## Y4MgAu5 [P4/mmm, no. 123]
r2SCAN meta-GGA results
first-neighbor distance r(Mg–Au): 2.95 Å
first-neighbor distance r(Y–Au): 3.06 Å

## Rb2Hg3Br8 [C2/m]
r2SCAN+rVV10 results
first-neighbor distance r(Hg–Br): 2.47 Å
first-neighbor distance r(Rb–Br): 3.41 Å

## Ti4WZn3 [P4/mmm]
r2SCAN meta-GGA results
first-neighbor distance r(Ti–W): 2.70 Å
first-neighbor distance r(Ti–Zn): 2.72 Å

## C10H8O4N6 [P-1, no. 2]
r2SCAN+rVV10 results
first-neighbor distance r(C–H): 1.08 Å
shortest N–N bond length: 1.13 Å
first-neighbor distance r(C–O): 1.20 Å
shortest C–C bond length: 1.38 Å

## ZrCuGa [P6_3/mmc, no. 194]
r2SCAN meta-GGA results
first-neighbor distance r(Zr–Cu): 2.58 Å
shortest Ga–Ga bond length: 2.82 Å

## Ge2IrTe2Se2 [C2/m]
r2SCAN+rVV10 results
first-neighbor distance r(Ge–Ir): 2.45 Å
first-neighbor distance r(Ge–Se): 2.47 Å
first-neighbor distance r(Ir–Te): 2.64 Å

## Ca(NH3)2Cl2 [Imma, no. 74]
r2SCAN+rVV10 results
first-neighbor distance r(N–H): 1.02 Å
first-neighbor distance r(Ca–N): 2.47 Å
first-neighbor distance r(H–Cl): 2.53 Å

## MnNi2Zn [Fm-3m, no. 225]
r2SCAN meta-GGA results
first-neighbor distance r(Mn–Ni): 2.49 Å
first-neighbor distance r(Ni–Zn): 2.49 Å

## Nb5Rh [Cmmm, no. 65]
r2SCAN meta-GGA results
shortest Nb–Nb bond length: 2.77 Å
first-neighbor distance r(Nb–Rh): 2.78 Å

## CuTcO4Br [C2/m, no. 12]
r2SCAN+U results
first-neighbor distance r(Tc–O): 1.68 Å
first-neighbor distance r(Cu–O): 1.93 Å
first-neighbor distance r(Cu–Br): 2.45 Å

## Ba3Th2PuN6 [C2/m, no. 12]
r2SCAN meta-GGA results
first-neighbor distance r(Pu–N): 2.42 Å
first-neighbor distance r(Th–N): 2.50 Å
first-neighbor distance r(Ba–N): 2.87 Å

## CaLaMn2O6 [Pmn21]
r2SCAN+U results
first-neighbor distance r(Mn–O): 1.94 Å
first-neighbor distance r(Ca–O): 2.38 Å
first-neighbor distance r(La–O): 2.42 Å

## PuCu2Si2 [I4/mmm, no. 139]
r2SCAN meta-GGA results
shortest Si–Si bond length: 2.35 Å
first-neighbor distance r(Cu–Si): 2.38 Å
first-neighbor distance r(Pu–Si): 3.07 Å

## Ba5P8 [C2/m]
r2SCAN+rVV10 results
shortest P–P bond length: 2.18 Å
first-neighbor distance r(Ba–P): 3.16 Å

## HPTeO5 [P-1, no. 2]
r2SCAN meta-GGA results
first-neighbor distance r(H–O): 0.99 Å
first-neighbor distance r(P–O): 1.53 Å
first-neighbor distance r(Te–O): 2.14 Å

## Sr8Sb5Te [I-4, no. 82]
r2SCAN+rVV10 results
first-neighbor distance r(Sr–Sb): 3.31 Å
first-neighbor distance r(Sr–Te): 3.35 Å